Computed values

bare Cu(111), reaction Ru(EtCp)2 → Ru(EtCp)* + EtCp* (Ru(EtCp)2 = bis(ethylcyclopentadienyl)ruthenium) at a full inhibitor layer of butyltrihydroxysilane (bound by Si(nBu)(OH)3 → SiC4H11O3* + ½ H2; 5.4 per nm²), 1.48 nm² cell; optB88-vdW//r2SCAN+rVV10 (remark: not checked against measurements; a surface atom is drawn up, over an unknown barrier; from a constrained structure, not a true saddle; the reference layer relaxed to a lower form); transition-state energy relative to the separated reactants 3.67 eV; transition-state energy relative to the adsorbed state 4.37 eV
pristine TiN(100), reaction Ru(EtCp)(NC4H4) → C11H12NRu* + H* (by C-H scission, on the surface's metal atoms; Ru(EtCp)(NC4H4) = (ethylcyclopentadienyl)(pyrrolyl)ruthenium) at a full inhibitor layer of acetic acid (bound by AcOH → C2H3O2* + ½ H2; 5.6 per nm²), less one molecule per cell,, supercell area of 1.78 nm²; r2SCAN+rVV10 (remark: not checked against measurements; from a constrained structure, not a true saddle); transition-state energy relative to the separated reactants 0.35 eV; change in transition-state energy on inhibition, inhibited minus uninhibited, most favourable site on each surface 0.88 eV
a-SiO2 slab with 4.1 surface OH per nm², reaction O-H* + Co(iPr-amd)2 → O-Co(iPr-amd)* + HiPr-amd (Co(iPr-amd)2 = bis(N,N'-diisopropylacetamidinato)cobalt) at a full inhibitor layer of (dimethylamino)trimethylsilane (bound by SiMe3(NMe2) + H* → SiC3H9* + C2H7N; 2.8 per nm²), less one molecule per cell,, supercell area of 1.45 nm²; HSE06-D3(BJ)//r2SCAN+rVV10 (remark: not checked against measurements; one patch of a glass that a learned potential made; the slab has a lower form); transition-state energy relative to the separated reactants -0.33 eV; transition-state energy relative to the adsorbed state 0.52 eV; change in transition-state energy on inhibition, inhibited minus uninhibited, most favourable site on each surface 0.65 eV; reaction energy to the adsorbed products, relative to the separated reactants -1.12 eV; ΔE_rxn (separated reactants → separated products) -0.01 eV
bare Ru(0001), reaction Ru(acac)2(CO)2 → Ru(acac)(CO)2* + acac* (Ru(acac)2(CO)2 = bis(acetylacetonato)dicarbonylruthenium) at a full inhibitor layer of acetic acid (bound by AcOH → C2H3O2* + ½ H2; 7.6 per nm²), 1.57 nm² cell; optB88-vdW//r2SCAN+rVV10 (remark: not checked against measurements; a surface atom is drawn up, over an unknown barrier; from a constrained structure, not a true saddle); transition-state energy relative to the separated reactants 6.39 eV; transition-state energy relative to the adsorbed state 7.10 eV; change in transition-state energy on inhibition, inhibited minus uninhibited, most favourable site on each surface 9.00 eV
pristine W(110), reaction Hf(NMe2)4 → C8H23HfN4* + H* (by C-H scission; Hf(NMe2)4 = tetrakis(dimethylamido)hafnium) at a full inhibitor layer of octylphosphonic acid (bound by OctPO3H2 → PC8H18O3* + ½ H2; 5.4 per nm²), less one molecule per cell,, supercell area of 1.48 nm²; optB88-vdW//r2SCAN+rVV10 (remark: not checked against measurements; from a constrained structure, not a true saddle; the inhibitors move aside, over an unknown barrier; the reference layer relaxed to a lower form); transition-state energy relative to the separated reactants 6.08 eV; transition-state energy relative to the adsorbed state 6.82 eV; change in transition-state energy on inhibition, inhibited minus uninhibited, most favourable site on each surface 9.00 eV
a-HfO2 slab with 6.7 surface OH per nm², reaction O-H* + Hf(MeCp)2Me2 → O-Hf(MeCp)Me2* + MeCpH (Hf(MeCp)2Me2 = dimethylbis(methylcyclopentadienyl)hafnium) at a full inhibitor layer of acetylacetone (enol) (bound by Hacac + OH* → C5H7O2* + H2O; 3.3 per nm²), less one molecule per cell,, supercell area of 1.19 nm²; ωB97M-V//r2SCAN+rVV10 (remark: not checked against measurements; from a constrained structure, not a true saddle; one patch of a glass that a learned potential made); transition-state energy relative to the separated reactants 3.31 eV; transition-state energy relative to the adsorbed state 4.13 eV; change in transition-state energy on inhibition, inhibited minus uninhibited, most favourable site on each surface 3.22 eV